C3H9IPb (P21/m) / rVV10 / bulk modulus K 10 GPa
Fe2Mn (Immm) / MEAM (force field) (remark: not the ground state) / bulk modulus K 148 GPa
Co3Ge (Pm-3m) / PBEsol / bulk modulus K 148 GPa
ScNi (Pm-3m) / r²SCAN / bulk modulus K 117 GPa
Nb3Au5 (P4/mmm) / SevenNet-0 (machine-learned potential) / bulk modulus K 175 GPa
ordered Mg0.5Cd0.5TlF3 (P4/mmm) / PBEsol / bulk modulus K 71 GPa
Al2SiSe (R-3m) / MACE-MPA-0 (machine-learned potential) / bulk modulus K 78 GPa
Zr4Si2CN (P-3m1) / HSE06 / bulk modulus K 173 GPa
Ba3MnBi2O9 (P-3m1) / CHGNet 0.3.0 (machine-learned potential) / bulk modulus K 105 GPa
CoAgBi6 (R-3), in the CoAgSn6 lattice / PET-OMat-S (machine-learned potential) / bulk modulus K 97 GPa
MgZn2F6 (P-31m) / PBEsol / bulk modulus K 101 GPa
ZnSc2GeN4 (I-42m), in the ZnIn2GeN4 lattice / MACE-MPA-0+D3(BJ) (machine-learned potential) / bulk modulus K 108 GPa
cadmium ferrite (Imma) / HSE03 / bulk modulus K 176 GPa
H6NiO3F3 (R3m) / PET-OMat-S (machine-learned potential) / bulk modulus K 38 GPa
ordered VMn2Ge0.5Si0.5 (I4mm) / MACE-MPA-0 (machine-learned potential) / bulk modulus K 199 GPa
BaAu2SiSe4 (I222) / MACE-MPA-0 (machine-learned potential) / bulk modulus K 17 GPa
Zr2Ir3CuSi4 (P-4m2) / PET-OMat-S (machine-learned potential) / bulk modulus K 185 GPa
K2AcBiS4 (P2/m) / PET-MAD-S 1.6 (machine-learned potential) / bulk modulus K 37 GPa
MgZn3Te4 (P-43m) / PET-MAD-S 1.6+D3(BJ) (machine-learned potential) / bulk modulus K 46 GPa
Mg4Ti4FeRu3Ni4 (P-43m) / PET-OMat-S (machine-learned potential) / bulk modulus K 140 GPa
9R-barium germanate (R-3m) / SevenNet-0 (machine-learned potential) / bulk modulus K 103 GPa
Na3Nb2S11 (C2/c) / PBEsol / bulk modulus K 13 GPa
HfSnS2Se2 (P-3m1) / PET-OMat-S+D3(BJ) (machine-learned potential) / bulk modulus K 35 GPa
MgCdZn4Te6 (P3m1) / PET-OMat-S+D3(BJ) (machine-learned potential) / bulk modulus K 43 GPa